Within hybrid DFT (HSE06), Ti4CoIr3As4 (space group P-43m) is found to have a shear modulus (Hill average) of 81.71 GPa, a Young's modulus (Hill average) of 214.7 GPa, an energy of mixing from TiIrAs and TiCoAs in the F-43m structure of 19.63 meV/atom, a Poisson's ratio (Hill average) of 0.314, a longitudinal speed of sound in a polycrystal of 5.598 km/s and a transverse speed of sound in a polycrystal of 2.914 km/s. Within r²SCAN+D3(BJ), substitutional Cu on the Zn site (6-fold site) in tetragonal dizinc titanate (site fraction 1/8) is found to have a calculated widest gap near the Fermi level of 1.157 eV and a calculated gap between filled and empty levels of 1.157 eV. Measurements on undoped Zn2TiO4 (cubic inverse spinel, Fd-3m) find an optical gap of 3.44 eV (direct Tauc plot, phase assigned within multiphase powder, diffuse reflectance Tauc plot). Within rVV10, Ba5Ga (space group P4/mmm) is found to have a lowest optical phonon at the zone centre (negative if imaginary) of 24.05 cm⁻¹. Within DFT (r2SCAN), a neutral Ba interstitial in BaMg8Al4 (space group I4/mmm) (52-atom cell) is found to have a largest shift of a host atom of 3.448 Å.